Compound	Symmetry	System	Functional	Remark	Result
Al7Ti	P2/m, no. 10	neutral N(i) center, supercell of 32 atoms	v2-sregTM	-	DOS near EF (about ±0.4 eV) 0.475 states/eV per atom
Cu3Ga4PdY2	P-4m2, no. 115	neutral V(Y) center, 30-atom cell, μi = μi(pure element)	DFT (PBEsol)	-	E_f 4.1 eV
O8PdPt2Zn2	C2, no. 5	-	MACE-MPA-0 (machine-learned potential)	-	S-wave velocity of the polycrystalline material 1.823 km/s; Debye temperature (elastic) 268.4 K
AsCTi2	P63/mmc, no. 194	Al(As) center, with 25% aluminum	LAK	-	DOS near EF (about ±0.4 eV) 0.505 states/eV per atom
Hf3Ta2C5	C2/m	neutral C vacancy (site 2 of 3), 30-atom cell	DFT (LDA)	-	DOS near EF (about ±0.4 eV) 0.245 states/eV per atom
Ge2O16Si4SnZr	Cm, no. 8	-	DFT (r2SCAN)	-	E_f -2.5 eV per atom
Cu9NiPt2	P-3m1, no. 164	(0001) slab, 6.3 Å thick film	DFT (LDA)	-	DOS near EF (about ±0.2 eV) 0.468 states/eV per atom
PdSe2	Pa-3	Ti substituting for Pd, 1 in 8	r2SCAN+SOC	doubtful: it includes the strain energy of another functional's geometry	substitution energy E_sub -1.8 eV
AuBiPdSn	P3m1, no. 156	(11-20) slab, 8.6 Å thick film	DFT (PBEsol)	-	work function Φ 4.5 eV
Pd4NiAlP	P4/mmm	-	DFT (r2SCAN)	-	a 3.882 Å; c-axis lattice parameter 6.519 Å
manganese diantimonide	Pa-3, no. 205	(001) slab, 6.5 Å thick film	DFT (PBEsol)	-	work function Φ 4.6 eV
Mg2Pd3Sc	P4/mmm, no. 123	-	r2SCAN+SOC	-	DOS near EF (about ±0.4 eV) 0.425 states/eV per atom